First-principles data

We ran transition-state theory on r²SCAN+rVV10 on the etch step (*Si)2(*SiF)Si• + C2F6(g) → (*Si)2(*SiF)SiF + CF3(CF2)(g) (the dangling bond taking F from C2F6) on Si(100)-(2×1), with one F on each dimer atom (1.18 nm² cell) (remark: this method missed its lab check on barriers; semilocal DFT tends to lower or remove radicals' barriers) and found that its log10 of the pseudo-first-order rate constant in s⁻¹ per free site, from the gas at 1 Torr and 25 °C is -10.7, its log10 of the pseudo-first-order rate constant in s⁻¹ per free site, from the gas at 1 Torr and 250 °C is -5.2, its log10 of the pseudo-first-order rate constant in s⁻¹ per free site, from the gas at 1 Torr and 600 °C is -2.0, its log10 of the rate constant (s⁻¹) from the adsorbed state at 25 °C is -4.4, its log10 of the rate constant (s⁻¹) from the adsorbed state at 250 °C is 3.1 and its log10 of the rate constant (s⁻¹) from the adsorbed state at 600 °C is 7.2.